Compound; Symmetry; System; Theory; Remark; Result
MgSnN₂ (magnesium tin nitride); P6̄m2, #187; neutral Li interstitial (Liᵢ), 32-atom simulation cell; GGA-PBE; -; DOS within ~0.4 eV of EF 0.047 states/eV per atom
HfZrC₂; Pmmn, #59; neutral Hf vacancy (V(Hf)), 32-atom simulation cell; LAK; -; DOS within ~0.4 eV of EF 0.229 states/eV per atom
Be₁₂Pt; I4/mmm, #139; -; r²SCAN; -; DOS within ~0.4 eV of EF 0.142 states/eV per atom
NiO (nickelous oxide); I4/mmm, #139; Fe on the Ni site (Fe(Ni)), +2.4% equibiaxial strain parallel to (001), Fe doping level 6.25%; GGA-PBE; not the ground state; "DOS within ~0.4 eV of EF 0.624 states/eV per atom; spin polarization near EF -30.24 %; total spin magnetic moment of the cell 31.67 μB; maximum local spin moment 3.821 μB"
MnB2; P6/mmm; neutral N interstitial, 24-atom cell; r²SCAN; -; "DOS within ~0.4 eV of EF 0.310 states/eV per atom; spin polarization near EF -8.01 %; total spin magnetic moment of the cell 0.208 μB; maximum local spin moment 2.738 μB"
Si₂CGe; P3m1, #156; -; GFN1-xTB (tight binding); -; DOS within ~0.4 eV of EF 0.096 states/eV per atom
Hf₃MoN₄; Pmn2₁, #31; Nb on the Hf site (Nb(Hf)) (site 1 of 3), with 8.33% niobium; r2SCAN+D3(BJ)-ATM; -; DOS within ~0.4 eV of EF 0.330 states/eV per atom
Hf₃TiC₄; Cmmm, #65; -; GGA-PBE; -; DOS within ~0.4 eV of EF 0.156 states/eV per atom
TiSnS₃Te; P3m1, #156; As on the Te site (As(Te)), 1 in every 4 substituted; LDA; -; DOS within ~0.4 eV of EF 0.239 states/eV per atom
YAgGe; P31m, #157; -; GGA-PBEsol; -; DOS within ~0.4 eV of EF 0.186 states/eV per atom
Cu₃Sn₂Bi; P3̄m1, #164; Pb on the Bi site (Pb(Bi)), 1 in every 6 substituted; LAK; -; DOS within ~0.4 eV of EF 0.375 states/eV per atom
ZrSiC₂; Pmc2₁, #26; neutral C on the Si site (C(Si)), 32-atom simulation cell; GGA-PBE; -; DOS within ~0.4 eV of EF 0.055 states/eV per atom
Ti₃V₂Si₃; P6₃/mcm, #193; -; GGA-PBEsol; -; DOS within ~0.4 eV of EF 0.681 states/eV per atom
SrNbO3; C2/m; N substituting for O (4-fold site), 1 in 18; LDA; -; DOS within ~0.4 eV of EF 0.226 states/eV per atom
Ti₃Pd₅; P4/mmm, #123; Li on the Pd site (Li(Pd)) (next to 5 Pd and 5 Ti), 1 in every 20 substituted; GGA-PBE; -; DOS within ~0.4 eV of EF 0.812 states/eV per atom
ZrSc₃B₂C₄; Amm2, #38; -; LDA; -; DOS within ~0.4 eV of EF 0.311 states/eV per atom